DFT results

MgPtO3 (space group Cmcm) by r2SCAN+SOC → magnitude of the valence-band spin splitting 0.00 meV, valence-band linear Rashba/Dresselhaus spin-splitting coefficient 0.00 eV Å, CB spin splitting 0.00 meV, linear spin-splitting coefficient of the conduction band 0.00 eV Å
Li2YAtO6 (space group R-3) by r2SCAN+SOC → magnitude of the valence-band spin splitting 0.00 meV, valence-band linear Rashba/Dresselhaus spin-splitting coefficient 0.00 eV Å, CB spin splitting 0.00 meV, linear spin-splitting coefficient of the conduction band 0.00 eV Å
Ca4OCl6 (space group P63mc) by r2SCAN+SOC → magnitude of the valence-band spin splitting 0.00 meV, CB spin splitting 0.00 meV
α′-AlH3 by r2SCAN+SOC → magnitude of the valence-band spin splitting 0.00 meV, valence-band linear Rashba/Dresselhaus spin-splitting coefficient 0.00 eV Å, CB spin splitting 0.00 meV, linear spin-splitting coefficient of the conduction band 0.00 eV Å
BaZrNb2O8 (space group P-3m1) by r2SCAN+SOC → magnitude of the valence-band spin splitting 0.00 meV, valence-band linear Rashba/Dresselhaus spin-splitting coefficient 0.00 eV Å, CB spin splitting 0.00 meV, linear spin-splitting coefficient of the conduction band 0.00 eV Å
Pb2Te3 (space group C2/c) by r2SCAN+SOC → magnitude of the valence-band spin splitting 0.00 meV, valence-band linear Rashba/Dresselhaus spin-splitting coefficient 0.00 eV Å, CB spin splitting 0.00 meV, linear spin-splitting coefficient of the conduction band 0.00 eV Å
Cs3LaBi2Se6 (space group C2/m) by r2SCAN+SOC → magnitude of the valence-band spin splitting 0.00 meV, valence-band linear Rashba/Dresselhaus spin-splitting coefficient 0.00 eV Å, CB spin splitting 0.00 meV, linear spin-splitting coefficient of the conduction band 0.00 eV Å
α-PbO2-type GeO2 by r2SCAN+SOC → magnitude of the valence-band spin splitting 0.00 meV, valence-band linear Rashba/Dresselhaus spin-splitting coefficient 0.00 eV Å, CB spin splitting 0.00 meV, linear spin-splitting coefficient of the conduction band 0.00 eV Å